Simulation summary

Q: What does PBE+D3(BJ) give for InGa3Se2S2 (P3m1) (at 2 GPa)?
A: The a-axis lattice constant is 3.709 Å, the lattice constant c is 15.44 Å, the calculated density is 4.928 g/cm³, the ⟨d$_{NN}$⟩ is 2.443 Å, the shortest Se–neighbor distance in the first coordination shell is 2.454 Å and the maximum distance from Se to its first-shell neighbors is 2.456 Å.

Task: estimate the PET-OMAD-S (machine-learned potential) result for ordered GaTe$_{0.5}$Se$_{0.5}$ (Fmmm, #69) (-1% biaxial strain in the (001) plane).
Answer: strain energy per atom 1.297 meV per atom and mean in-plane stress (negative in compression) -0.856 GPa

Task: estimate the PBEsol result for LiC (Immm, #71) (+3% biaxial strain in the (010) plane, other dimensions held).
Answer: harmonic average of the effective mass of holes over crystal directions 1.774 m₀, strain energy per atom 5.303 meV per atom and mean in-plane stress (negative in compression) 2.599 GPa

Q: What does PBE give for CaF2-type NiSi$_{2}$ (remark: without LO-TO splitting)?
A: The ω$_{max}$(Γ) is 314 cm^-1.